Computed values

## 4H-SiC (#186), (V_C + Sc_Si) complex, 4H polytype, charge 0, spin 1/2, on the hexagonal site of C and the quasi-cubic site of Si, about Cs symmetry, nucleus: Si with 4 C at 1.88 to 1.89 Å, 3.01 Å from the atom with the most spin, mean of 2 alike
hybrid DFT (HSE06) results
remark: the isotropic part lacks core polarization
smallest-magnitude principal value of the ²⁹Si hyperfine tensor: -14.0 MHz
²⁹Si hyperfine parameter A_2 (principal values ordered by magnitude): -14.3 MHz
largest-magnitude principal value of the ²⁹Si hyperfine tensor: -19.4 MHz

## β-Si₃N₄, (Mg_Si + B_Si) complex, charge -2, spin 1/2, about Cs symmetry, nucleus: Si with 4 N at 1.72 to 1.74 Å, 1.74 Å from the atom with the most spin
hybrid DFT (HSE06) results
remark: the isotropic part lacks core polarization
smallest-magnitude principal value of the ²⁹Si hyperfine tensor: 30.1 MHz
²⁹Si hyperfine parameter A_2 (principal values ordered by magnitude): 32.3 MHz
largest-magnitude principal value of the ²⁹Si hyperfine tensor: 33.3 MHz